Calculated properties

Calculations on a free-standing (110) slab of tetragonal (P42/nmc) ZrO$_{2}$ with 6 cation layers (indexed on a 3.6 × 3.6 × 5.2 Å cell, with 2 HF taken up on each face per 26 Å² cell) with PBEsol on r2SCAN+rVV10 geometries (remark: not checked against measurements; it may have no barrier to the lower form; only metastable) yield a surface energy (mean of both faces, relative to the crystal and free HF at 0 K) of -0.9 J/m2 and an energy relative to the bulk monoclinic (P21/c) phase and free HF at 0 K of -182.5 meV per cation.
Calculations on Sr/Ta co-doped tetragonal HfO$_{2}$ (P42/nmc) with 6.25% Sr and 12.5% Ta on the cation sites (stress-free, one quasi-random Hf26Ta4Sr2O64 cell) with r2SCAN (remark: not checked against measurements; the tetragonal cell is distorted, and is tetragonal only on average) yield a mean optical permittivity of 4.81.
Calculations on the band of the symmetric C-H stretch of CH3 bonded to N (6 modes per cell) at the reacting site after the step Hf(NMe2)4 → Hf(NMe2)3* + NMe2* on Ru(0001), with a quarter layer of O in hcp hollows (2×2) (1.0 nm² cell) with rev-vdW-DF2 (remark: the product may have lower forms) yield a mean length of the stretching bonds of 1.109 Å.
With r2SCAN+rVV10, we obtain for the reaction O-Al(OH)(OiPr)* + H2O → O-Al(OH)2* + iPrOH (co-reactant's ligand exchange; following O-H* + AlMe2(OiPr) → O-AlMe(OiPr)* + CH4 and then O-AlMe(OiPr)* + H2O → O-Al(OH)(OiPr)* + CH4; the grafted Al is bonded to one O and one OH of the surface) on α-cristobalite SiO2(101) with 4.9 single silanols per nm² (1.63 nm² cell) (remark: this method missed its lab check on barriers) an activation barrier (from the adsorbed state) of 0.32 eV, a transition-state energy (relative to the separated reactants) of -0.73 eV, a reverse barrier (from the adsorbed products) of 0.12 eV and an overall barrier (largest rise from any state to a later one, desorption included) of 1.22 eV.
With HISS, we obtain for a Si vacancy decorated with 2 H atoms near the interface of HfSiO$_{4}$ on Si(001) (3.1 Å into the Si from interface 1, the upper (001) face of Si against HfSiO4) (remark: one site in one model; includes a wider rearrangement of the stack; the defect moves or rebonds away from this site; not checked against measurements) a passivation reaction energy (negative if exothermic) exchanging atoms with H2 molecules (Fermi level at mid-gap of Si) of -0.62 eV.
Calculations on the recoil ejection of Cu from the surface of pristine (111) facet of Cu$_{2}$O (kick along the outward normal to the Cu atom, which has 1 Cu-O bond to the surface and lies 1.23 Å below the highest atom, 1.24 nm² cell at 0 K, one trajectory after a recoil of 4.418 eV) with r2SCAN molecular dynamics (remark: may be off, as the trajectory didn't conserve energy well) yield a force pulling the Cu back (at 138.57 fs) of 0.60 eV/Å, a force pulling the Cu back (at 174.57 fs) of 0.27 eV/Å and a force pulling the Cu back (at 219.57 fs) of 0.10 eV/Å.
Calculations on cleavage fracture on (0001) planes in Cd (space group P6$_{3}$/mmc, #194) (cut between atomic planes 2.90 Å apart) with r2SCAN (remark: not checked against measurements) yield a relaxed work of separation (both faces together, in the 1×1 cell) of 0.565 J/m², a rigid work of separation (both faces together, unrelaxed) of 0.566 J/m², a peak traction (in rigid separation) of 3.20 GPa, an opening at the peak traction of 0.68 Å and a rigid work of separation per broken bond of 0.09 eV.
With r2SCAN+rVV10, we obtain for La,Nb-codoped polar orthorhombic HfO$_{2}$ (Pca2₁) with 6.25% La and 6.25% Nb on the cation sites ((001) film at -2% biaxial strain, one quasi-random Hf28La2Nb2O64 cell, uniform polarization reversal with the polar and spacer layers swapping roles) (remark: not checked against measurements) a switching barrier of 62.7 meV per formula unit, an energy of the reversed state relative to the start, with the dopants left in place of -3.0 meV per formula unit and a spontaneous polarization (half the charge switched along c) of 58.3 μC/cm².
With transition-state theory on RPBE with r2SCAN+rVV10's prefactor, we obtain for a single Ag atom adsorbed on W(100) (remark: the same calculation in r2SCAN+rVV10 missed its lab check on barriers) a rate per path of hopping in the easiest direction (25 °C) of 2.2e+07 s⁻¹, a rate per path of hopping in the easiest direction (100 °C) of 2.1e+08 s⁻¹, a rate per path of hopping in the easiest direction (250 °C) of 2.8e+09 s⁻¹ and a rate per path of hopping in the easiest direction (400 °C) of 1.2e+10 s⁻¹.
Calculations on Bi diffusing by the vacancy mechanism in AlV$_{2}$C (space group P6$_{3}$/mmc, #194) (on Al's site, paired with a vacancy of Al) with optB86b-vdW on r2SCAN geometries (remark: the same calculation in r2SCAN missed its lab check; may not be converged with the cell's size) yield an activation energy of diffusion at a fixed vacancy concentration of 0.23 eV.
With binary-encounter-Bethe (BEB) theory on G0W0 levels//ωB97X-D3(BJ), we obtain for gaseous HfCl3(OiPr) (name: trichloro(isopropoxo)hafnium) (remark: not checked against measurements) a total electron-impact ionization cross section at 100 eV of 23.4 Å², a total electron-impact ionization cross section at 200 eV of 18.4 Å², a total electron-impact ionization cross section at 500 eV of 10.8 Å² and a total electron-impact ionization cross section at 1000 eV of 6.50 Å².
With HSE06 on r2SCAN geometries, we obtain for an O atom (neighbours Zn at 1.92 Å (which has 3 O), Ga at 1.93 Å (4 O), Zn at 2.11 Å (5 O), In at 2.17 Å (6 O); 2.55 Å from the defect) at an O vacancy holding one H (charge -1; as H on metal; the missing O was bonded to 1 In, 1 Ga and 2 Zn; nearest metals In at 1.7 Å, Zn at 2.1 Å, Zn at 2.2 Å, Ga at 2.6 Å and Ga at 3.5 Å) in In-Ga-Zn oxide (amorphous, 1:1:2 metal atomic ratio) (remark: such values missed their lab check; a learned potential made the glass; metals trap two of the electrons, and in HSE06 such forms are almost never as stable as charge +1; the sign means little, as η is near 1) a quadrupole coupling C_Q of ¹⁷O of -1.90 MHz and a field-gradient asymmetry η of 0.94.
Calculations on interstitial O near SiO$_{2}$ on Si-strained Si$_{0.5}$Ge$_{0.5}$(001) (0.1 Å into the Si0.5Ge0.5 from interface 1, bonded to 2 Si at charge 0, bonded to 2 Si at charge -2) with TASK (remark: one site in one model; shallow levels aren't counted) yield a stable charge across the gap of Si0.5Ge0.5 of 0.00 e.
With HSE06, we obtain for interstitial Zn near the a-Al$_{2}$O$_{3}$/a-InGa$_{3}$Zn$_{2}$O$_{8}$ interface (4.7 Å into the amorphous InGa3Zn2O8 from interface 2, bonded to 5 O at charge +2) (remark: one site in one model; shallow levels aren't counted; includes a wider rearrangement of the stack; the defect moves or rebonds away from this site) a stable charge across the gap of amorphous InGa3Zn2O8 of 2 e.
With HSE06, we obtain for Si substituting for C close to the interface between SiO$_{2}$ and 4H-SiC(11$\bar{2}$0) (2.0 Å into the 4H-SiC from interface 1, at a site bonded to 4 Si, Fermi level at the VBM of 4H-SiC, against Si and graphite) (remark: one site in one model; includes a wider rearrangement of the stack; not checked against measurements) a formation energy (charge +2) of 1.10 eV, a formation energy (charge +1) of 1.83 eV, a formation energy (charge 0) of 2.56 eV, a formation energy (charge -1) of 5.82 eV and a formation energy (charge -2) of 9.27 eV.
Calculations on Sn-substituted InSb (F-43m, 3.12% Sn occupancy on the In site, 4.5×10²⁰ cm⁻³) (periodic array of neutral dopants, at the undoped r2SCAN+rVV10 lattice, no spin-orbit coupling) with HSE06 on r2SCAN geometries (remark: not checked against measurements) yield a number of free electrons per dopant of 1 and a calculated band gap of the undoped host of 0.317 eV.
With RPBE, we obtain for Pt$_{2}$Si (space group I4/mmm, #139) (in shear on (011) along [11-1], other stresses relaxed) (remark: the same calculation in r2SCAN missed its lab check; the crystal gives way abruptly) an ideal shear strength (first peak of the true stress) of 3.08 GPa.
Calculations on a vacuum-separated HfO$_{2}$ (101) slab containing 8 cation planes and constructed from the non-centrosymmetric orthorhombic structure (space group Pca2_1) (polar axis c, with 1 × (O added as a peroxide) on each face per 36 Å² cell) with r2SCAN on r2SCAN+rVV10 geometries (remark: not checked against measurements; includes the effect of the field from its faces' net charge; the bare film is only metastable; it may have no barrier to the lower form; only metastable) yield an energy change from the bare film (per O added as a peroxide, taking up O2, negative if favorable) of -0.317 eV.
Calculations on F on O's site next to interstitial H in HfSiO4 (space group I41/amd) (charge +1, spin 1/2, about C1 symmetry, nucleus: O with 1 Si at 1.64 Å and 2 Hf at 2.14 to 2.27 Å, 2.19 Å from the atom with the most spin) with HSE06 (remark: this charge is never the stable one; the sign means little, as η is near 1) yield a quadrupole coupling eQVzz/h of ¹⁷O of -3.04 MHz and a field-gradient asymmetry η of 0.94.
With r2SCAN, we obtain for chlorine-doped cubic-phase ZnS (F-43m) (Cl on 3.12% of S sites, 8.0×10²⁰ Cl atoms per cm³) (periodic array of neutral dopants, at the undoped r2SCAN lattice, no spin-orbit coupling) (remark: the same calculation in HSE06 missed its lab check) a calculated change in the band gap on doping (between the host-like band edges) of -0.030 eV.
Calculations on OH⁻ attack on a MoO$_{2}$(OH)-OMoO$_{2}$OH cluster representing MoO$_{3}$ with Mo–O bond rupture in aqueous medium (3 further explicit waters, etchant at 1 mol/L, hydrolysis) with r2SCAN-D4/SMD//B3LYP-D4 (remark: this method missed its lab check; the metal has fewer neighbors than in many solids, so may react far more easily than its film; the metal may hold too few waters; ωB97M-V's barriers on metals are below measured ones; forms with a further bridge, which can be much lower, were left out) yield a Gibbs energy barrier at 25 °C (largest rise from the reactants or any minimum reached first) of 22.8 kJ/mol and a log10 of the Eyring rate per bond in s⁻¹ (25 °C, 1 mol/L of etchant) of 8.8.
Calculations on indium on the arsenic site near the HfO$_{2}$/indium-terminated InAs(001) interface (1.1 Å into the InAs from interface 2, the lower cation-terminated (001) face of InAs against HfO2, at a site bonded to 4 In) with TASK (remark: one site in one model; a metastable level in HSE06; includes a wider rearrangement of the stack; its depth differs with its charge; the same calculation in HSE06 missed its lab check) yield a transition level above valence band of InAs (+1/0) of 0.04 eV.
Calculations on one HF molecule in glassy GeSe$_{2}$ with PBE0-D3(BJ) on r2SCAN+rVV10 geometries (remark: not checked against measurements; a learned potential made the glass; in some cells a lower path may be missing, or what the saddle joins is unconfirmed, or the top is approximate, as no saddle converged) yield a barrier to permeation (highest point of the easiest path through the glass, relative to the free gas, median over 5 cells) of 0.04 eV and a barrier to diffusion (highest point of the easiest path through the glass, relative to the lowest site, median over 5 cells) of 0.42 eV.
Calculations on an ordered monolayer of the sulfonic acid C12H26O3S (R-SO3H → RSO3* + ½ H2, R = dodecyl) on clean Au(111) single-crystal surface with optB88-vdW on rev-vdW-DF2 geometries (remark: this kind of calculation missed its lab check; without the herringbone reconstruction) yield a packing density with the lowest energy per molecule (out of 3.43, 3.92 and 4.58) of 4.58 molecules/nm².